Simulation summary

AlB5N6 in P3m1
functional: SevenNet-l3i5 (machine-learned potential)
mean atomic volume: 6.7 A^3/atom

hexagonal BrMg$_{2}$MoN$_{2}$ in P$\bar{6}$m2, #187, on the lattice of Mg2MoN2Cl
functional: rSCAN
remark: doubtful
density of states N(E) averaged over approximately E$_{F}$ ± 0.2 eV: 0.372 states/eV per atom